Simulation summary

We ran r²SCAN on melt-quenched amorphous Si0.6Y0.4O1.015N0.523 (remark: a learned potential made the glass) and found that its ε(0) is 11.6.